{"formula": "sodium bismuth disulfide (NaBiS2)", "sg": "R-3m, rhombohedral", "xc": "r²SCAN+rVV10", "mass density [g/cm³]": 5.23, "energy relative to competing phases [meV atom⁻¹]": -95, "E_coh [eV atom⁻¹]": 3.35}